hydroxylated (-111) surface of monoclinic HfO2 with 2.3 terminal and 2.3 bridging OH groups per nm², surface Hf atom (bonded to 6 O, and to Cl of the adsorbate; 1.6 Å below the adsorbate-free surface's top heavy atom; one of 2 alike) beside reacted SOCl2 (split into ClOS (on Hf and O) and Cl (on Hf)), coverage 0.76 per nm²
functional: r2SCAN on r2SCAN+rVV10 geometries
remark: other products may be lower
net Bader charge of the hafnium atom in the ground state: 2.65 e
Bader charge on core-ionised Hf, counting the hole's positive charge: 2.79 e